First-principles data

| Compound | Space group | System | Functional | Result |
|---|---|---|---|---|
| rock-salt lanthanum monophosphide | - | -0.75% uniaxial deformation along [001] | DFT (PBEsol) | DOS near E_F (about ±0.2 eV) 0.114 states/eV per atom; strain energy per atom 0.840 meV per atom; longitudinal stress in uniaxial tension (+) or compression (−) -1.343 GPa |
| hcp scandium | - | external pressure of 6 GPa | r2SCAN meta-GGA | DOS near E_F (about ±0.2 eV) 1.626 states/eV per atom; mean carrier speed at the Fermi energy 2.853 10⁵ m/s |
| rock-salt yttrium monosulphide | No. 225 | -1% uniaxial deformation along [110] | DFT (PBE) | DOS near E_F (about ±0.2 eV) 0.461 states/eV per atom; mean carrier speed at the Fermi energy 8.586 10⁵ m/s; Drude plasma energy ħω_p averaged over directions 6.754 eV; bulk resistivity × MFP, directional mean 9.976 10⁻¹⁶ Ω m²; strain energy per atom 0.404 meV per atom; longitudinal stress in uniaxial tension (+) or compression (−) -0.656 GPa |
| TaMoC2 | No. 164 | - | DFT-LDA | DOS near E_F (about ±0.2 eV) 0.559 states/eV per atom; mean carrier speed at the Fermi energy 3.960 10⁵ m/s |
| TiOs | Pm-3m | on the lattice of HfOs | DFT-LDA | DOS near E_F (about ±0.2 eV) 0.236 states/eV per atom |
| Al3Cu | No. 139 | - | r2SCAN meta-GGA | DOS near E_F (about ±0.2 eV) 0.329 states/eV per atom; mean carrier speed at the Fermi energy 12.77 10⁵ m/s; Drude plasma energy ħω_p averaged over directions 10.59 eV; intraband plasma frequency ω_p (E ∥ ab) 10.78 eV; Drude plasma frequency for light polarized along c 10.21 eV; bulk resistivity × MFP, directional mean 6.141 10⁻¹⁶ Ω m² |
| Nb2CSn | No. 194 | using the Nb2CAs cell parameters | PBE+SOC | DOS near E_F (about ±0.2 eV) 0.300 states/eV per atom |
| TiGeSi | No. 43 | - | r2SCAN meta-GGA | DOS near E_F (about ±0.2 eV) 0.342 states/eV per atom; Drude plasma energy ħω_p averaged over directions 5.151 eV; bulk resistivity × MFP, directional mean 13.05 10⁻¹⁶ Ω m² |